Computed values

When Ca4Cu3AuGa2 in Cm (+2% biaxial strain in the (001) plane, other dimensions held) is calculated with GGA-PBEsol, the mean density of states in a window of roughly ±0.2 eV centred on E_F is 0.536 states/eV per atom, the energy relative to the unstrained structure is 6.796 meV/atom and the average of the two in-plane principal stresses (tension taken as positive) is 2.492 GPa.
When CsCl-type CoSi (+4.5% shear strain between [001] and [110]) is calculated with HSE, the mean density of states in a window of roughly ±0.2 eV centred on E_F is 0.110 states/eV per atom, the DOS spin polarization near E_F is 38.78 %, the largest single-site spin moment (m_max) is 1.091 μB, the energy relative to the unstrained structure is 5.799 meV/atom and the shearing stress is 3.659 GPa.
When CrSi2-type TaGe₂ (+1.5% shear strain between [0001] and [1-100]) is calculated with r²SCAN, the mean density of states in a window of roughly ±0.2 eV centred on E_F is 0.347 states/eV per atom, the energy relative to the unstrained structure is 1.243 meV/atom and the shearing stress is 1.661 GPa.
We ran HSE on orthorhombic NiCoGeSi in Pmn2₁, No. 31 (remark: doubtful) and found that its mean density of states in a window of roughly ±0.2 eV centred on E_F is 0.166 states/eV per atom.
When cubic AuMoTi₂ in Fm-3m, No. 225 is calculated with HSE, the mean density of states in a window of roughly ±0.2 eV centred on E_F is 0.768 states/eV per atom, the Fermi-surface average of v_F is 3.638 10⁵ m/s, the G_Hill is 70.25 GPa, the Young's modulus E in the Hill approximation is 187.2 GPa, the elastic constant C11 is 280.2 GPa and the elastic constant C12 is 138.7 GPa.
When tetragonal PtCu in P4/nmm, No. 129 is calculated with AM05, the mean density of states in a window of roughly ±0.2 eV centred on E_F is 0.828 states/eV per atom and the Fermi-surface average of v_F is 4.233 10⁵ m/s.
When trigonal TiHf₂Se₃Te₃ in P3m1, No. 156 is calculated with r²SCAN, the mean density of states in a window of roughly ±0.2 eV centred on E_F is 0.215 states/eV per atom.
When orthorhombic W₃TaCN₃ in Pmm2, No. 25 is calculated with LDA, the mean density of states in a window of roughly ±0.2 eV centred on E_F is 0.366 states/eV per atom.
We ran HSE on TiNiSb in P4/nmm and found that its mean density of states in a window of roughly ±0.2 eV centred on E_F is 0.395 states/eV per atom, its G_Hill is 45.06 GPa, its Young's modulus E in the Hill approximation is 121.9 GPa, its elastic constant C11 is 191.2 GPa, its elastic constant C12 is 82.82 GPa and its elastic constant C13 is 120.2 GPa.
When NaAuZn2Sn in I4mm is calculated with GGA-PBEsol, the mean density of states in a window of roughly ±0.2 eV centred on E_F is 0.423 states/eV per atom, the elastic constant C11 is 28.55 GPa, the elastic constant C12 is 60.55 GPa, the elastic constant C13 is 60.70 GPa, the elastic constant C33 is 112.3 GPa and the elastic constant C44 is 15.14 GPa.
When tetragonal Pd₄TiMg₃ in P4/mmm, No. 123 is calculated with r²SCAN (remark: doubtful), the mean density of states in a window of roughly ±0.2 eV centred on E_F is 0.520 states/eV per atom.
When ScZn2 in P-3m1 is calculated with HSE, the mean density of states in a window of roughly ±0.2 eV centred on E_F is 0.463 states/eV per atom.
We ran LDA on SnGe in P-6m2 (+1.5% uniaxial strain along [0001]) and found that its mean density of states in a window of roughly ±0.2 eV centred on E_F is 0.043 states/eV per atom, its energy relative to the unstrained structure is 2.312 meV/atom and its uniaxial stress (tension positive) is 1.791 GPa.
We ran LAK on orthorhombic SnSi₄C₂Ge₃ in Imm2, No. 44 and found that its mean density of states in a window of roughly ±0.2 eV centred on E_F is 0.107 states/eV per atom.
We ran GGA-PBEsol on BaSrPdSi in R3m and found that its mean density of states in a window of roughly ±0.2 eV centred on E_F is 0.657 states/eV per atom, its G_Hill is 7.68 GPa, its Young's modulus E in the Hill approximation is 20.38 GPa, its elastic constant C11 is 55.14 GPa, its elastic constant C12 is 21.42 GPa and its elastic constant C13 is 5.26 GPa.
When orthorhombic Sc₄AsSe₃ in Cmmm, No. 65 is calculated with vdW-DF2, the mean density of states in a window of roughly ±0.2 eV centred on E_F is 0.637 states/eV per atom, the G_Hill is 40.51 GPa, the Young's modulus E in the Hill approximation is 101.8 GPa, the Poisson's ratio ν_H in the Hill approximation is 0.257, the longitudinal wave speed c_L in a polycrystal is 5.197 km/s and the speed of sound (shear waves, polycrystal) is 2.973 km/s.
We ran GGA-PBEsol on AlNiP in P4/nmm and found that its mean density of states in a window of roughly ±0.2 eV centred on E_F is 0.142 states/eV per atom, its G_Hill is 40.46 GPa, its Young's modulus E in the Hill approximation is 110.8 GPa, its elastic constant C11 is 217.2 GPa, its elastic constant C12 is 54.98 GPa and its elastic constant C13 is 124.2 GPa.
We ran r2SCAN+SOC on orthorhombic Ta₂ZrC in Cmmm, No. 65 (+1% biaxial strain in the (001) plane) and found that its mean density of states in a window of roughly ±0.2 eV centred on E_F is 0.564 states/eV per atom, its Fermi-surface average of v_F is 3.603 10⁵ m/s, its energy relative to the unstrained structure is 4.388 meV/atom and its average of the two in-plane principal stresses (tension taken as positive) is 4.254 GPa.
We ran WC on cubic GaCoOsTi in F-43m, No. 216 and found that its mean density of states in a window of roughly ±0.2 eV centred on E_F is 0.259 states/eV per atom and its Fermi-surface average of v_F is 2.166 10⁵ m/s.
When rhombohedral PtSe in R3m, No. 160 (+3% biaxial strain in the (0001) plane) is calculated with GGA-PBEsol, the mean density of states in a window of roughly ±0.2 eV centred on E_F is 0.491 states/eV per atom, the energy relative to the unstrained structure is 17.51 meV/atom and the average of the two in-plane principal stresses (tension taken as positive) is 4.685 GPa.
We ran r²SCAN on tetragonal PdZr₂H₂ in I4/mmm, No. 139 and found that its mean density of states in a window of roughly ±0.2 eV centred on E_F is 0.653 states/eV per atom, its ħω_p (directional average) is 4.915 eV, its unscreened plasma energy in the basal plane is 4.962 eV, its c-axis Drude plasma frequency is 4.821 eV, its directionally averaged resistivity–mean free path product is 9.205 10⁻¹⁶ Ω m² and its (ρλ)_ab is 9.216 10⁻¹⁶ Ω m².
When rhombohedral VLiO₂ in R-3m, No. 166 is calculated with GGA-PBEsol, the mean density of states in a window of roughly ±0.2 eV centred on E_F is 0.528 states/eV per atom and the Fermi-surface average of v_F is 2.862 10⁵ m/s.
When trigonal MoZrSe₃Te in P3m1, No. 156 (-1% biaxial strain in the (0001) plane) is calculated with OFR2, the mean density of states in a window of roughly ±0.2 eV centred on E_F is 0.406 states/eV per atom.
We ran HSE on cubic Ru₇Co in Fm-3m, No. 225 and found that its mean density of states in a window of roughly ±0.2 eV centred on E_F is 0.785 states/eV per atom, its G_Hill is 225.6 GPa, its Young's modulus E in the Hill approximation is 555.8 GPa, its elastic constant C11 is 574.5 GPa, its elastic constant C12 is 231.2 GPa and its elastic constant C44 is 270.8 GPa.